First-principles data

Task: estimate the DFT-PBEsol result for BaGa2Se2Te2 (Cccm) (remark: doubtful).
Answer: average high-frequency dielectric constant 7.718 and isotropically averaged refractive index n(λ → ∞) 2.778

Q: What does mBJ give for TlScF6 (R-3, rhombohedral) (at 20 GPa)?
A: The calculated E_gap is 6.5 eV.

Task: estimate the DFT-r2SCAN result for LuInSi2O7 (C2, monoclinic).
Answer: CBM effective mass 0.46 m₀

Q: What does DFT-PBEsol give for Cs2CaMgSb2 (P-4m2, tetragonal)?
A: The min. optical phonon freq. at Γ (imag. as negative) is 47.60 1/cm, the average high-frequency dielectric constant is 7.174, the orientation-averaged phonon thermal conductivity at 300 K is 1.273 W/(m·K), the phonon thermal conductivity κph in the plane normal to c at 300 K is 1.559 W/(m·K), the c-axis κ_lat at 300 K is 0.701 W/(m·K) and the Tr(κL)/3 at 300 K with zero isotopic mass variance is 1.282 W/(m·K).

Task: estimate the HSE06+D3 result for PdSe2I6 (P-1) (at 4 GPa).
Answer: calculated minimum direct energy gap 1.226 eV

Task: estimate the DFT-r2SCAN result for LaRuZn (P-6m2).
Answer: cell volume per atom 22 Å^3/atom

Q: What does DFT-r2SCAN give for BaMgAu (P4/nmm)?
A: The E_form is -0.6 eV atom⁻¹.

Q: What does DFT-HSE06 give for ordered ZnSe0.25Te0.75 (I-42m, tetragonal)?
A: The E_form is -0.7 eV atom⁻¹.

Task: estimate the PBEsol+DMFT result for ordered W0.25Mo0.75 (Cmmm, orthorhombic).
Answer: largest long-lived d-shell local moment in the paramagnetic state 0.061 μ_B, largest instantaneous d-electron local moment 1.750 μ_B and mass enhancement factor 1.077

Task: estimate the DFT-HSE06 result for TiW2Co (Imm2, orthorhombic).
Answer: min. optical phonon freq. at Γ (imag. as negative) 146.4 1/cm

Task: estimate the HSEsol result for ordered Sc0.75In0.25N (P4/mmm, tetragonal) (+1.5% uniaxial strain along [001]).
Answer: calculated minimum direct energy gap 1.309 eV

Task: estimate the DFT-r2SCAN result for TaSbO5 (P4/n, tetragonal).
Answer: lattice parameter along the a axis 6.899 Å, c-axis lattice parameter 3.935 Å, mass density 6.785 g cm⁻³ and mean NN distance 1.861 Å

Q: What does DFT-PBEsol give for RuNi2Ag (R-3m, rhombohedral)?
A: The Debye temperature ΘD from the average sound velocity is 410.8 K.

Q: What does r2SCAN+D3(BJ) give for CaAg2O4 (I41/a)?
A: The cell volume per atom is 12 Å^3/atom.

Q: What does SG4 give for chalcopyrite cadmium tin arsenide (I-42d, tetragonal) (+3% uniaxial strain along [110])?
A: The min. optical phonon freq. at Γ (imag. as negative) is 35.92 1/cm.

Q: What does DFT-PBEsol give for TiMn2Ga (Fm-3m, cubic) (+2.4% biaxial strain in the (001) plane) (remark: doubtful)?
A: The min. optical phonon freq. at Γ (imag. as negative) is 200.9 1/cm.